Simulation summary

We ran DFT-r2SCAN on a dilute Cu impurity in Rh3Y7 [P6_3mc] (remark: it replaces Rh; with a chemical potential of -1.79 eV for the replaced atom) and found that its heat of solution from its element is -0.07 eV. When a dilute Si impurity in Al3GaCo3 [R-3m] is calculated with DFT-r2SCAN (remark: it replaces Ga; with a chemical potential of 0.0 eV for the replaced atom), the heat of solution from its element is -0.43 eV. When a dilute Ta impurity in Pd3NiSi4 [P2_1/m] is calculated with DFT-r2SCAN (remark: it replaces Pd; with a chemical potential of -1.02 eV for the replaced atom), the heat of solution from its element is 0.00 eV. We ran DFT-r2SCAN on a dilute In solute in MnCoP [Pnma] (remark: it replaces P; with a chemical potential of -1.55 eV for the replaced atom) and found that its heat of solution from its element is 2.19 eV. We ran DFT-r2SCAN on a dilute Mn impurity in vasilite (Pd16S7) (remark: it replaces Pd; with a chemical potential of -0.08 eV for the replaced atom) and found that its heat of solution from its element is -1.44 eV. We ran DFT-r2SCAN on dilute oxygen replacing nitrogen in η-carbide-type Fe3W3N (remark: with a chemical potential of -0.96 eV for the replaced atom) and found that its heat of solution from its element is -1.24 eV. We ran DFT-r2SCAN on a dilute Ta solute in YbAuIn [P-62m] (remark: it replaces Yb; with a chemical potential of -1.69 eV for the replaced atom) and found that its heat of solution from its element is 1.49 eV. When a dilute Sn solute in C15 TiCo2 [Fd-3m] is calculated with DFT-r2SCAN (remark: it replaces Ti; with a chemical potential of -0.82 eV for the replaced atom), the heat of solution from its element is -0.30 eV.